At the r2SCAN level, Sr5Si2As [I4/mcm] shows a mean Bader charge on strontium atoms of 1.26 e, a mean Bader charge on silicon atoms of -1.90 e and a mean Bader charge on arsenic atoms of -2.16 e.
At the r2SCAN level, Ti6Al2O [Fm-3m] shows a reflectivity at 450 nm of 57 %, a reflectivity at 550 nm of 50 %, a reflectivity at 633 nm of 47 % and a reflectivity at 650 nm of 49 %.
At the r2SCAN level, V6C3N [R3] shows an interband part of Im ε(ω) at a photon energy of 3 eV of 12 and an interband part of Im ε(ω) at a photon energy of 5 eV of 12.
At the r2SCAN level, Cu5Ga3 [Cmmm] shows a first-neighbor distance r(Cu–Ga) of 2.55 angstrom and a Cu–Cu nearest-neighbor distance of 2.60 angstrom.
At the r2SCAN level, Sr2Ag3AuIn4 [P-4m2] shows an interband part of Im ε(ω) at a photon energy of 3 eV of 4.4 and an interband part of Im ε(ω) at a photon energy of 5 eV of 4.4.
At the r2SCAN+rVV10 shifted to the HSE06 gap level, K3TbBi2Te6 [C2/m] shows an index of refraction at 589 nm for light polarized perpendicular to the ab-plane of 3.17, an a-axis refractive index at 589 nm of 3.99 and a refractive index along the b axis at 589 nm of 3.99.
According to r2SCAN, Ba6RhIn2 [P21/c] has an electron population outside the atomic regions per formula unit of 0.22.
At the r2SCAN level, GaAl7O12 [R-3] shows a 2p orbital population per O atom (occupied states) of 5.1 and a centroid of the occupied O 2p PDOS (E_VBM = 0) of -2.45 eV.
At the r2SCAN level, NiPt3Sn [Pnma] shows a free-carrier plasma frequency of 2.95 eV, a root-mean-square Fermi velocity of 2.93 ×10⁵ m/s, a ρ0 × λ of 21.2 ×10⁻¹⁶ Ω m², a minimum plasma frequency of 2.28 eV, a plasma frequency along the direction where it is highest of 3.33 eV and a product of resistivity and electron mean free path along the most favourable axis of 16.4 ×10⁻¹⁶ Ω m².
According to HSE06, SrMgGe [P-62m] has a calculated band gap of 0.0 eV.
At the r2SCAN shifted to the HSE06 gap level, Ca2Mg(BO3)2 [R-3m] shows a direct optical absorption onset E_onset at 1 μm⁻¹ of 6.76 eV, a calculated onset–gap separation (E_onset − E_gap) of 1.01 eV, a direct optical absorption onset E_onset at 10 μm⁻¹ of 7.18 eV, an α_dir(589 nm) of 0.00 per μm and an ideal solar cell efficiency η (thickness L = 0.5 μm, direct absorption) of 0.0 %.
At the r2SCAN level, Ba5Ca7 [Pmm2] shows a mean Bader charge on barium atoms of 0.39 e and a mean Bader charge on calcium atoms of -0.23 e.
According to HSE06, Tl2ReCl4F2 [C2/m] has a calculated band gap of 2.7 eV.
According to r2SCAN+rVV10, BaAu2GeSe2S2 [C2] has a CBM effective mass of 0.40 m_e.
According to r2SCAN, Mg(BF4)F [C2/c] has an elastic modulus c44 of 15.3 GPa, an elastic modulus c55 of 50.8 GPa, an elastic modulus c66 of 18.9 GPa, an elastic modulus c15 of 19.6 GPa, an elastic modulus c25 of -3.1 GPa and an elastic modulus c35 of -19.1 GPa.
According to r2SCAN+rVV10, HfCl3 [P63/mcm] has an average volume of hafnium atoms by Bader partitioning of 12.7 Å3 and an average volume of chlorine atoms by Bader partitioning of 29.8 Å3.
At the r2SCAN+rVV10 level, Ba3Zn2Bi4 [C2/m] shows an elastic modulus c46 of 4.8 GPa.
According to r2SCAN+rVV10, GeTaTe4 [Cmc21] has a calculated Eg (with SOC) of 0.00 eV.
At the r2SCAN level, K2AgP4O12 [Cc] shows a mean Bader charge on potassium atoms of 0.90 e, a mean Bader charge on silver atoms of 1.18 e, a mean Bader charge on phosphorus atoms of 3.86 e and a mean Bader charge on oxygen atoms of -1.54 e.
According to r2SCAN, Rh4Sn3Sb [Pm] has a bare Drude plasma energy of 4.49 eV, a smallest eigenvalue of the unscreened plasma frequency tensor of 2.81 eV, a lowest volume plasmon energy Ep of 16.49 eV, an absorptance averaged over the solar spectrum in the opaque limit of 46 %, a luminous transmittance of a 10 nm thick film of 28 % and a hyperbolic bandwidth of 0.00 eV.
At the r2SCAN+U level, CoW3(PO4)6 [R3] shows a Curie temperature TC of 5.4 K, a mean-field critical temperature of 9.0 K, a paramagnetic Curie temperature θp of -6.4 K, a bandwidth of spin-wave excitations of 5.2 meV, a magnon stiffness of 39 meV Å² and a magnetic exchange stiffness (Aex) of 0.03 pJ/m.
At the r2SCAN+rVV10 level, Ba2GaSbS5 [Pnma] shows an elastic modulus c44 of 30.3 GPa, an elastic modulus c55 of 16.9 GPa and an elastic modulus c66 of 14.8 GPa.
According to r2SCAN, Dy2Fe12P7 [Pm] has a formation energy from the elements of -0.6 eV/atom.
At the r2SCAN level, La4In5S13 [Pbam] shows a 5d orbital population per La atom (occupied states) of 1.7, a 4f orbital population per La atom (occupied states) of 0.2, a mean energy of the filled lanthanum 4f states measured from the Fermi level of -3.22 eV, a 5s orbital population per In atom (occupied states) of 1.0, a mean energy of the filled indium 5s states measured from the Fermi level of -7.32 eV and a 5p orbital population per In atom (occupied states) of 1.5.